Calculated properties

ordered Cs0.25K0.75Cl (space group R-3m, No. 166), uniaxial strain ∥ [11-20]: -0.8% by PBE+D3(BJ) -> calculated minimum vertical band gap 4.884 eV